Simulation summary

With PET-OMAD-S (machine-learned potential), we obtain for C4 Si3 W1 [P3m1] a mean atomic volume of 10.9 Å³ per atom. Calculations on Al1 In2 N3 [P-3m1] with MACE-MPA-0 (machine-learned potential) yield a formation energy from the elements of -0.14 eV/atom.